Calculated properties

Compound  Case  Functional  Remark  Segregation energy from the sixth atomic layer to the second atomic layer (negative if favourable) [eV]
H-covered AlN(000-1)  neutral Y atom on Al's site, 3/4-monolayer H on the top-layer atoms, 1.00 nm² in-plane cell  HSE06-D3(BJ)//r²SCAN+rVV10  r2SCAN+rVV10 missed its lab check  -0.20